Measurements on SnS2 (P-3m1) find an electron affinity of 4.24 eV. We ran r2SCAN+rVV10 on a sheet of 2H-SnS2 in P-3m1 (1 layer) and found that its electron affinity is 5.18 eV. We ran GGA-PBEsol on hexagonal ZnAg₃ in P6₃/mmc, hexagonal and found that its mean atomic volume is 15.9 Å^3/atom. When the (010) facet of monoclinic BiSb₃S₂Te₄ in Cm, monoclinic (6.3 Å film) is calculated with LDA (remark: doubtful: the cells may differ in a second way, such as a distortion that only some of them made, so their differences needn't come from the stated change), the workfunction is 4.63 eV. When orthorhombic Sc₂TaNbO₈ in Immm, orthorhombic is calculated with rSCAN, the calculated band gap E_g is 2.69 eV. We ran RPBE on tetragonal hafnium zirconate in I4₁/a, tetragonal (remark: doubtful: it includes the strain energy of another functional's geometry) and found that its formation energy from the elements is -3.25 eV/atom. We ran EAM (force field) on the (11-20) facet of hexagonal MgPb₃ in P-6m2, hexagonal (7.0 Å film) and found that its surface energy is 0.43 J m-2. When a sheet of Sb2Se2Te in R3m (3 layers) is calculated with HSE06@PBE (remark: doubtful), the electron affinity is 5.17 eV. We ran PET-MAD-S 1.6 (machine-learned potential) on a V_S⁰ center (next to 1 Mo and 2 Re) in rhombohedral MoRe₃S₄Te₄ in R3m, rhombohedral (24-atom cell, from the pure elements) and found that its formation energy E_f is 3.38 eV.